r2SCAN meta-GGA run on BaLaBS₄ (#11), (101̄) face, top layer B, then S, from the bulk band edges finished: electron affinity = 2.53 eV
HSE06 hybrid DFT run on CaZn₂P₂ (#164), (0001) face, top layer Zn, then P, from the bulk band edges finished: electron affinity = 3.16 eV